| compound | space group | case | method | remark | strain normal to the (0001) plane [%] |
|---|---|---|---|---|---|
| Ni2Ga3 | P-3m1, #164 | +1% equibiaxial strain in (0001) | PBEsol | - | -0.513 |
| MgZnO2 | P-6m2, #187 | -2% equibiaxial strain in (0001) | PBEsol | - | 1.949 |
| alpha-rhombohedral boron | - | -2% equibiaxial strain in (0001) | PBEsol | - | 0.327 |
| GaBP2 | R3m, #160 | +3% equibiaxial strain in (0001) | PBE+D3(BJ) | - | -0.953 |
| quartz (silica) | P3_121, #152 | +2% equibiaxial strain in (0001) | PBEsol | doubtful | -0.255 |
| Cu2Al3 | P-3m1, #164 | -1% equibiaxial strain in (0001) | PBEsol | - | 0.412 |
| ZnO (zinc oxide) | - | -1% equibiaxial strain in (0001) | PBEsol | - | 1.020 |
| wurtzite BP | P63mc | +1% biaxial strain in the (0001) plane | PBEsol | - | -0.115 |
| InAlP2 | P3m1 | -1.6% biaxial strain in the (0001) plane | PBEsol | - | 0.875 |
| Al2PAs | P3m1, #156 | +3.6% equibiaxial strain in (0001) | PBEsol | - | -1.710 |
| InAlO3 | R3m, #160 | -1% equibiaxial strain in (0001) | PBEsol | - | 0.812 |
| δ′-niobium nitride | P6_3/mmc, #194 | -2.4% equibiaxial strain in (0001) | PBEsol | - | 1.340 |
| Ba2N (dibarium nitride) | R-3m, #166 | +2% equibiaxial strain in (0001) | PBEsol | - | -0.645 |
| InAlN2 | R3m, #160 | -1% equibiaxial strain in (0001) | PBEsol | - | 0.520 |
| Li2ZrN2 (lithium zirconium nitride) | P-3m1, #164 | +1.6% equibiaxial strain in (0001) | PBEsol | - | -0.883 |
| alpha-titanium | P6_3/mmc, #194 | -1.6% equibiaxial strain in (0001) | PBEsol | - | 1.436 |
| SiGe | P-6m2, #187 | +3.6% equibiaxial strain in (0001) | r²SCAN | - | -0.787 |
| InAlPAs | P3m1, #156 | -1.2% equibiaxial strain in (0001) | PBEsol | - | 0.641 |
| SiSn | P6_3mc, #186 | +1.5% equibiaxial strain in (0001) | r²SCAN | - | -0.472 |
| 2H-tin disulfide | P-3m1, #164 | +1% equibiaxial strain in (0001) | PBE+D3(BJ) | - | -0.975 |
| wurtzite ZnS | P63mc | +3% biaxial strain in the (0001) plane | PBEsol | - | -1.810 |
| ScAlN2 | R-3m, #166 | +0.8% equibiaxial strain in (0001) | PBEsol | - | -0.297 |
| L11 PtCu | R-3m | +1% biaxial strain in the (0001) plane | PBEsol | - | -0.835 |
| GaBNP | P3m1 | +1.5% biaxial strain in the (0001) plane | PBEsol | - | -0.325 |